{"compound": "MgZn₅O₆", "space_group": "Cm, #8", "system": "N_{O} center (site 5 of 6), x_N = 16.7%", "method": "AM05", "remark": "doubtful", "net spin moment of the cell [μB]": 0.119, "largest spin moment on one atom [μB]": 0.072}
{"compound": "TiSe", "space_group": "Pnma", "system": "(001) surface, 12.3 Å film", "method": "PBE", "calculated band gap [eV]": 0.00}
{"compound": "InGaSe2", "space_group": "R3m", "method": "PBE+D3(BJ)", "lowest optical phonon at the zone centre (negative if imaginary) [cm⁻¹]": 45.11}
{"compound": "Pb₆CdHgSe₂Te₆", "space_group": "Imm2, #44", "method": "PET-OMat-S (machine-learned potential)", "shear modulus (Hill average) [GPa]": 12.33, "Young's modulus (Hill average) [GPa]": 31.37, "highest zone-centre vibration of the computed cell [cm⁻¹]": 134.4, "energy of mixing from Pb3HgSeTe3 and Pb3CdSeTe3 in the Amm2 structure [meV/atom]": 0.106, "Poisson's ratio (Hill average)": 0.273, "longitudinal speed of sound in a polycrystal [km/s]": 2.310}
{"compound": "Ti2Nb3CN4", "space_group": "Immm", "system": "(010) surface, 4.3 Å film", "method": "PBE", "work function [eV]": 3.03}
{"compound": "HfSn₃O₈", "space_group": "Pmmm, #47", "system": "neutral V_{O} center (site 2 of 4), 24-atom cell, μi = μi(pure element)", "method": "r²SCAN", "formation energy [eV]": 4.73}
{"compound": "hexagonal yttrium oxide", "space_group": "P3̄m1, #164", "method": "HSEsol", "calculated smallest direct gap [eV]": 5.914, "experimental value": "Y2O3 (Ia-3): band gap 5.6 eV (approximate)"}
{"compound": "In₄Se₃S", "system": "freestanding sheet", "method": "PBEsol", "remark": "doubtful", "ionization energy [eV]": 6.06}
{"compound": "silver chloride", "space_group": "P6₃mc, #186", "system": "(101̄0) surface, 10.9 Å thick film", "method": "PBE", "calculated smallest direct gap [eV]": 1.567, "experimental value": "bulk AgCl (Fm-3m): smallest direct gap 5.15 eV"}
{"compound": "Cd₃F₂Cl₄", "space_group": "I4/mmm, #139", "method": "LAK", "remark": "doubtful: it includes the strain energy of another functional's geometry", "formation energy [eV per atom]": -1.73}
{"compound": "Sc₃Ta₃Ga₂N₂", "space_group": "Amm2, #38", "method": "PET-OMAD-S (machine-learned potential)", "volume [Å³ per atom]": 15.1}
{"compound": "B20 CoSi", "space_group": "P213", "system": "(001) surface, 6.6 Å film", "method": "PBE", "remark": "doubtful: it includes the strain energy of another functional's geometry", "surface energy [J/m²]": 2.05}